crystal & system & theory & remark & isotropic part of the ⁷⁵As hyperfine interaction [MHz] & ⁷⁵As anisotropic HFCC (A∥ − A_iso)/2 [MHz] \\
\hline
GaAs & arsenic–gallium divacancy (VAs–VGa), charge -1, spin 1/2, about Cs symmetry, nucleus: As with 4 Ga at 2.45 to 2.46 Å, 6.22 Å from the atom with the most spin & DD-PBE0 on HSE06 geometries & this charge is never the stable one; the isotropic part lacks core polarization & 35.2 & 5.12 \\